DFT results

formula & space group & case & functional & remark & surface formation energy [J m⁻²] \\
\hline
Ti₂NbN₃ & I4/mmm, tetragonal & (001) face, 6.5 Å film & revPBE & doubtful: it includes the strain energy of another functional's geometry & 1.12 \\
ZnSiP₂ & R3m, rhombohedral & (112̄0) face, 5.7 Å film & PBEsol & - & 0.78 \\
PbSnTe₂ & R3̄m, rhombohedral & (112̄0) face, 4.5 Å film & PBE & doubtful: it includes the strain energy of another functional's geometry & 0.15 \\
K₂PbSiTe₄ & C2/m, monoclinic & (010) face, 8.4 Å film & PET-MAD-S 1.6 (machine-learned potential) & - & -0.07 \\
HfPtGe₂ & Pmn2₁, orthorhombic & (100) face, 3.8 Å film & PBEsol & - & 1.39 \\
lautite (CuAsS) & Pnma & (100) surface, 17.1 Å film & r2SCAN & doubtful: it includes the strain energy of another functional's geometry & 0.44 \\
CaHF & F4̄3m, cubic & (110) face, 11.6 Å film & PBE & - & 0.54 \\
PtCu3 & P2/m & (100) surface, 12.6 Å film & rev-vdW-DF2 & doubtful: it includes the strain energy of another functional's geometry & 2.07 \\
CuZnSn & Fmmm, orthorhombic & (110) face, 4.5 Å film & PBE & - & 0.58 \\
Rh₃Te₄ & C2/m, monoclinic & (001) face, 17.8 Å film & AM05 & doubtful: it includes the strain energy of another functional's geometry & 1.14 \\
Ga4AlAs4Sb & Imm2 & (100) surface, 8.3 Å film & PBE & - & 0.54 \\
wolframite-type MnWO₄ & - & (001) face, 10.0 Å film & MACE-MPA-0 (machine-learned potential) & - & 1.01 \\
Li2HfF6 & P-31m & (10-10) surface, 8.6 Å film & PBEsol & - & 0.28 \\
Nb₂CN & R3̄m, rhombohedral & (112̄0) face, 6.3 Å film & PBEsol & - & 2.94 \\
MnP-type PdSi & Pnma, orthorhombic & (001) face, 12.2 Å film & PBE & doubtful: it includes the strain energy of another functional's geometry & 1.53 \\
RuCoGaAl & P4mm, tetragonal & (110) face, 8.4 Å film & RPBE & doubtful: it includes the strain energy of another functional's geometry & 1.70 \\